Crystal & Symmetry & Theory & Remark & ΔE$_{mix}$ vs. R-3m YCl and R-3m LaCl [meV atom⁻¹] \\
\hline
La$_2$YCl$_3$ & C2/m & optPBE-vdW & doubtful: the reference from which the result counts may be unsound & -16.81 \\